Formula	Space group	Case	Method	Remark	Result	experimental value
InGaO3	Cmc21, no. 36	(010) plane strained biaxially by +2%	r²SCAN+D3(BJ)	-	calculated band-gap energy 1.91 eV	unstrained InGaO3 (β-Ga2O3 type, C2/m): band gap 3.3 eV (approximate)
AgCuIn	I4/mmm	-	DFT (PBEsol)	without LO-TO splitting	highest-frequency Γ mode without LO–TO splitting 180 cm^-1	-
ZrMn2Pd9	P4/mmm, no. 123	[100] axis strained uniaxially by +2.4%	DFT (PBEsol)	-	N(E) within ~0.4 eV of E_F 0.742 states/eV per atom; DOS spin polarization near E_F 10.26 %; largest local spin magnetic moment μ_spin 3.824 μ_B; strain energy 3.325 meV atom⁻¹; uniaxial tensile stress (negative in compression) 3.092 GPa	-
InBiSe2	R3m, no. 160	[1-100] axis strained uniaxially by +1.5%	r²SCAN+rVV10	-	conduction-band effective mass 0.21 m0	-
C2H6Mg	P21/c, no. 14	-	mBEEF	-	hole conductivity effective mass (directional harmonic mean) 2.177 m0	-
ordered Ta1.5Nb0.5Si	Cmcm, no. 63	-	BEEF-vdW	-	atomic volume 16.3 A^3/atom	-
Pd4Ag5	Immm, no. 71	-	rMS-RPBEl	-	N(E) within ~0.2 eV of E_F 0.464 states/eV per atom	-
Li8TeSe3O16	P2, no. 3	-	HSE06 hybrid DFT	-	atomic volume 9.9 A^3/atom	-
UCo4Sn	F-43m, no. 216	-	PET-OMat-S (machine-learned potential)	-	ΔE_f -0.13 eV per atom	-
FrKNaSb	P-3m1	-	PET-MAD-S 1.6+D3(BJ) (machine-learned potential)	-	lowest q = 0 optical phonon frequency ν_opt (minus sign if imaginary) 28.30 cm^-1	-
Cu5Al6	Immm, no. 71	with the lattice vectors of Pt5Al6	DFT (PBEsol)	-	N(E) within ~0.4 eV of E_F 0.315 states/eV per atom	-
PbZrO3 (lead zirconium oxide)	R-3, no. 148	-	PET-OMat-S (machine-learned potential)	-	arithmetic mean of the Voigt and Reuss shear moduli 19.75 GPa; polycrystalline Young's modulus (Hill) 50.14 GPa; elastic stiffness c11 145.3 GPa; elastic stiffness c12 57.34 GPa; elastic stiffness c13 17.81 GPa; elastic stiffness c33 17.58 GPa	-
Rb2SnPbAsBi	P3m1, no. 156	P3m1 configuration, 0% heteroatomic pairs	PET-OMat-S (machine-learned potential)	-	atomic volume 39.7 A^3/atom	-
Mn2FeAs	F-43m, no. 216	[111] axis strained uniaxially by -0.5%	r2SCAN meta-GGA	doubtful	N(E) within ~0.2 eV of E_F 0.433 states/eV per atom; mean Fermi velocity ⟨v_F⟩ 2.733 10⁵ m/s; DOS spin polarization near E_F 98.06 %; largest local spin magnetic moment μ_spin 3.004 μ_B	-
CrFeIr2	Pmmm, no. 47	(001) plane strained biaxially by +3%	HISS	-	N(E) within ~0.2 eV of E_F 0.488 states/eV per atom; DOS spin polarization near E_F -2.46 %	-
La4Al3	R-3, no. 148	-	r2SCAN meta-GGA	-	N(E) within ~0.4 eV of E_F 0.916 states/eV per atom; arithmetic mean of the Voigt and Reuss shear moduli 18.54 GPa; polycrystalline Young's modulus (Hill) 49.04 GPa; elastic stiffness c11 77.68 GPa; elastic stiffness c12 38.35 GPa; elastic stiffness c13 23.26 GPa	-